Cu₂MnO₄Sn [Pmn2₁] by PBE+U -> average volume per atom 13.6 Å3/atom
NaO₉Sb₃ [P6/mmm], -1% (0001) biaxial strain by DFT (PBE) -> εzz (z normal to the (0001) plane) 0.138 %
O₃Y₂ [R3̄c], -0.75% (0001) biaxial strain by DFT (PBEsol) -> me* 0.47 m_e
Pb₂SeSnTe₂ [P3̄m1], under uniaxial strain of -1.2% in the [112̄0] direction by r2SCAN meta-GGA -> a-axis lattice constant 4.496 Å, lattice parameter c 11.06 Å, theoretical density 7.492 g/cm3, average nearest-neighbor distance 3.137 Å, shortest Pb–X distance (X in the first shell) 3.101 Å, maximum distance from Pb to its first-shell neighbors 3.253 Å
BiMnS₃ [C2/m], +2.25% (010) biaxial strain by r2SCAN+rVV10 -> total magnetic moment per atom 0.00 Bohr magnetons per atom
Cd₃Se₂SnTe₂ [P4mm], +2% (001) biaxial strain by rev-vdW-DF2 -> average volume per atom 27.4 Å3/atom
rock-salt HfC [Fm-3m], +1.5% biaxial strain in the (110) plane by DFT (PBE) (remark: without LO-TO splitting) -> top zone-centre optical mode 431 1/cm
ordered Cd₀.₅Hg₀.₅Se [R3m], -3% (0001) biaxial strain by PET-OMAD-S (machine-learned potential) -> E(ε) − E(0) 13.02 meV/atom, mean in-plane stress (negative in compression) -2.470 GPa
ordered AlP₀.₆As₀.₄ [R3m] by r2SCAN0+D4 -> calculated electronic band gap 2.92 eV
CuIrPt [F4̄3m] by DFT (PBE) -> formation energy per atom 0.57 eV/atom
Ge₂Si [Fm3̄m] by DFT (PBEsol) -> lowest zone-centre optic mode frequency (negative when imaginary) 139.0 1/cm
BaSrZr2O6 [Imm2], -1.2% uniaxial strain along [001] by DFT (PBE) -> maximum distance from Ba to its first-shell neighbors 3.193 Å, strain averaged over the two transverse directions 0.343 %
ordered InGa₀.₅Al₀.₅O₃ [Cm] by MS2 -> me* 0.22 m_e
AlMo₄Se₈ [F4̄3m] by DFT (PBE) (remark: doubtful: it includes the strain energy of another functional's geometry) -> formation energy per atom -0.60 eV/atom
V2CN [P-3m1], spins ferromagnetic by r2SCAN meta-GGA -> DOS near EF (about ±0.4 eV) 0.382 states/eV per atom, spin polarisation near the Fermi level 2.30 %, max. atomic spin moment ms 1.025 Bohr magnetons
N₂TiW [P6̄m2], -1% (0001) biaxial strain by rev-vdW-DF2 -> average band velocity magnitude at EF 2.325 10⁵ m/s
W2MoO9 [P-3m1], +1.2% biaxial strain in the (11-20) plane by PET-OMat-S (machine-learned potential) -> E(ε) − E(0) 5.109 meV/atom, mean in-plane stress (negative in compression) 4.551 GPa
ordered Sn₁.₅Ge₀.₅C [P6₃mc] by PET-OMat-S (machine-learned potential) -> Voigt–Reuss–Hill shear modulus 34.79 GPa, Hill-averaged Young's modulus 90.26 GPa, elastic stiffness c11 112.1 GPa, elastic stiffness c12 39.99 GPa, elastic stiffness c13 59.77 GPa, elastic stiffness c33 133.4 GPa
HfO₈Si₃ [C2] by DFT (PBE) -> average nearest-neighbor distance at the 4-coordinate Hf site 1.948 Å
Pt₆SnZn [P4/mmm], under uniaxial strain of -1.2% in the [001] direction by DFT (PBE) -> DOS near EF (about ±0.2 eV) 0.732 states/eV per atom, E(ε) − E(0) 1.139 meV/atom, σ_uniaxial (tensile > 0) -1.752 GPa
AlO₃Y [P3m1] by MACE-MPA-0 (machine-learned potential) (remark: doubtful: it relaxed to a cell whose proportions differ from the given one's by over 8%; without LO-TO splitting) -> top zone-centre optical mode 747 1/cm
S₂W, two-dimensional (2D) nanosheet, uniaxially strained by +4.5% along a shortest lattice vector, transverse dimensions unchanged by PBE0@PBE -> ionization potential (IP) 6.20 eV
HfCl4 [P2/c], +0.75% biaxial strain in the (001) plane by PBE0@PBE -> calculated minimum direct band gap 6.268 eV
BaSrHf2O6 [I-42m], -2% biaxial strain in the (110) plane by DFT (PBE) -> average volume per atom 14.1 Å3/atom